HSE06 ΔSCF on r²SCAN geometries run on baddeleyite-type HfO2, indium–titanium complex (In_Hf–Ti_Hf), charge -1, atom: O with 1 Ti at 1.83 Å, 1 Hf at 2.16 Å and 1 In at 2.17 Å, 1.8 Å from the defect (remark: such values missed their lab check) finished: O 1s core-level shift relative to the same site in the perfect crystal = -0.17 eV, O 1s XPS chemical shift vs. the mean of all oxygen sites in the defect-free crystal = -0.43 eV
LAK ΔSCF on r²SCAN geometries run on amorphous indium-gallium oxide (2:1 In:Ga), O atom (neighbours Ga at 1.90 Å (which has 5 O), In at 2.10 Å (4 O), In at 2.25 Å (6 O); 2.46 Å from the defect) at an O vacancy with one H 4.1 Å away (charge -1; as H on metal; the missing O was bonded to 1 In and 2 Ga; the metals nearest to the vacant site are In at 1.6 Å, In at 1.6 Å, In at 2.9 Å, In at 3.2 Å and Ga at 3.5 Å) (remark: not checked against measurements; a learned potential made the glass; metals trap two of the electrons, and in HSE06 such forms are almost never as stable as charge +1; without the cell's charged background, about 0.2 eV higher per unit of positive charge) finished: O 1s core-level shift (CLS) from the mean O binding energy in the pristine film = -1.17 eV